Calculated properties

rev-vdW-DF2 run on decomposition of surface-bound CH3C(CH2)(CH3)N to surface-bound CH3C(CH3)N and CH2 on silicon-terminated Mo3Si(110) (remark: this method missed its lab check) finished: barrier height from the adsorbed reactant to the transition state = 1.33 eV